Cu2CdGeS3Te (Cm, #8), As at the S position (site 1 of 2), 1/12 substitution
functional: HSE06
remark: doubtful: it includes the strain energy of another functional's geometry
substitution energy: 1.60 eV

CaInGaF6 (P312, #149)
functional: AM05
mean electronic relative permittivity: 2.487
long-wavelength refractive index (mean over directions): 1.577

InGa3Al2AsSb5 (P1, #1)
functional: MACE-MPA-0 (machine-learned potential)
bulk modulus: 49 GPa

(100)-oriented ordered Mg0.5Zn0.5Te surface (Pnma, #62), 11.2 Å thick film
functional: PBEsol
computed smallest direct gap: 1.229 eV

CuHg2BS4 (I-4), (100) surface, 13.6 Å film
functional: HSE12+SOC
computed band gap: 1.49 eV

ScGa2AlN4 (P-4m2, #115), neutral Sc-site vacancy, relative to the pure elements, supercell of 32 atoms
functional: PBEsol
defect formation energy: 8.94 eV

RuCuAl2 (Fm-3m, #225), Ge at the Al position, 1/16 substitution
functional: PBEsol
substitution energy: 1.13 eV

(110)-oriented TaRh4Al5 surface (P4/mmm, #123), 8.3 Å thick film
functional: MACE-MPA-0 (machine-learned potential)
surface energy: 1.87 J/m²

(010)-oriented TiAu2Zn2 surface (Cmcm, #63), 8.6 Å thick film
functional: HSEsol
density of states within about 0.2 eV of the Fermi level: 0.512 states/eV per atom

LaY2Pd9 (P4/mmm, #123), Ni at the Pd position (site 2 of 4), 1/18 substitution
functional: PBEsol
density of states within about 0.4 eV of the Fermi level: 0.616 states/eV per atom
spin polarisation near the Fermi level: -5.54 %

(11-20)-oriented Cs2PbF6 surface (P-3m1, #164), 12.8 Å thick film
functional: PBEsol
computed smallest direct gap: 3.420 eV

Pd8Cu, (110)-oriented film, around 12 Å thick, {100} surface in the parent cubic setting, substitutional Ni on the outermost Pd sites
functional: r2SCAN
density of states within about 0.2 eV of the Fermi level: 0.881 states/eV per atom
spin polarisation near the Fermi level: -55.14 %
largest spin moment on one atom: 1.110 μB

BaAgAl3 (I4mm, #107), neutral Al-site vacancy (4-fold site), relative to the pure elements, supercell of 25 atoms
functional: r2SCAN+SOC
defect formation energy: 0.94 eV

Ga4AlP3As2 (R3m, #160), Si at the Ga position (site 1 of 4), 1/16 substitution
functional: WC
computed widest gap near the Fermi level: 0.881 eV
computed gap between filled and empty levels: 0.000 eV

(110)-oriented Rh2CoAl surface (Fm-3m, #225), 6.3 Å thick film
functional: rMS-RPBEl
net moment: 0.79 μB per atom

BeAs2 (C2/c, #15)
functional: mBEEF
computed widest gap near the Fermi level: 0.842 eV
computed gap between filled and empty levels: 0.842 eV

Y5Fe2 (C2/c, #15)
functional: r2SCAN
energy of formation: 0.21 eV per atom

(10-10)-oriented Y2RhGa3 surface (P63/mmc, #194), 14.2 Å thick film
functional: vdW-DF2
computed band gap: 0.00 eV

BaSrRhH5 (Imm2, #44)
functional: r2SCANh
computed band gap: 1.12 eV

NiAuSnBi (P3m1), (11-20) surface, 4.2 Å film
functional: r2SCAN
remark: doubtful
work function: 4.17 eV

Fe4ZnGa (C2/m, #12)
functional: PET-OMat-S (machine-learned potential)
remark: without LO-TO splitting
top optical phonon: 282 cm⁻¹

K2Sc2TeSeS2 (Cm, #8)
functional: DD-PBE0
computed band gap: 1.85 eV

zinc orthotitanate (Fd-3m, #227), neutral Zn-site vacancy, relative to the pure elements, supercell of 28 atoms
functional: PET-OMat-S (machine-learned potential)
defect formation energy: 5.10 eV

Cu2SnTe3 (Cm, #8), Si at the Cu position, 1/10 substitution
functional: GAM
remark: doubtful: it includes the strain energy of another functional's geometry
substitution energy: 1.60 eV